Computed values

compound; symmetry; method; density [g/cm³]; mean distance to the nearest neighbour [Å]; lattice constant a [Å]; lattice constant c [Å]; mean distance from the Ti site to its 12 nearest neighbours [Å]
Ta3Ru2Ti; #123; DFT (PBEsol); 13.84; 2.731; 3.139; 9.660; 2.894